r²SCAN gives C_N in cubic AlN (aluminium nitride) (space group F-43m) (substitution level 1/27) a substitution energy of 5.2 eV.

PBE+D3(BJ) gives TaWSe4 (space group C2/m) an average interlayer distance d of 6.320 angstrom.

EAM (force field) gives trigonal CoPdNi (space group P3m1) a C44 of 49.02 GPa.

GGA-PBEsol gives the (11-20) surface plane of hexagonal TaP (tantalum monophosphide) (space group P-6m2) (d_slab = 9.9 Å) an average DOS within approximately ±0.2 eV of the Fermi level of 0.486 states/eV per atom.

PBE+D3(BJ) predicts that a sheet of TaIrS4 (space group Pmn21) (2 layers) (remark: doubtful) has an EA of 5.3 eV.

optB88-vdW gives the (11-20) surface plane of rhombohedral ordered Sc0.75Al0.25N (space group R-3m) (d_slab = 7.7 Å) a VBM depth below vacuum of 3.7 eV.

GGA-PBE predicts that a (100) film of YScN2 (about 8 Å thick ({110} on the underlying cubic axes), with Ga for the outermost Y) has an EA of 4.5 eV.

PBE+D3(BJ) predicts that the (0001) surface plane of corundum-type gallium sesquioxide (d_slab = 6.8 Å) has an EA of 4.2 eV. In experiments on Ga2O3 (β), the electron affinity is 4 eV (bulk).

GGA-PBEsol gives the (11-20) surface plane of rhombohedral AgGaNBr (space group R3m) (d_slab = 10.0 Å) an EA of 5.5 eV.

GGA-PBE predicts that a neutral Cu-on-Al antisite in AgCuAl2O4 (space group P-6m2) (32-atom cell) has a mean outward NN displacement Δr around the defect of 0.084 angstrom and a largest displacement of a host atom of 0.090 angstrom.

GGA-PBEsol gives C_N (site 6 of 6) in trigonal YAlN2 (space group P3m1) (16.7% C-doped) a unit-cell edge length a of 3.230 angstrom, a unit-cell parameter c of 15.32 angstrom, an average distance from the impurity site to the 6 nearest atoms of 2.171 angstrom and a relative change in volume per atom of 2.135 %.

r²SCAN gives trigonal TiMo7N8 (space group P3m1) a unit-cell edge length a of 5.742 angstrom and a unit-cell parameter c of 5.599 angstrom.

RPBE gives Hg_Al in trigonal ordered Ga0.75Al0.25As (space group P3m1) (substitution level 1/4) (remark: doubtful: it includes the strain energy of another functional's geometry) a substitution energy of 1.5 eV.

LDA predicts that a freestanding sheet of CdI2-type germanium(II) iodide (space group P-3m1) (1L nanosheet) has an electron effective mass of 0.23 mₑ.

GGA-PBEsol gives neutral S_i in monoclinic ordered CdS0.5Se0.5 (space group Cm) (36-atom supercell, referenced to the pure elements) an E_f of 1.1 eV.

LDA predicts that neutral V_Sb in indium monoantimonide-I (32-atom host supercell) has a calculated energy separation between the highest filled and lowest empty states of 0.000 eV.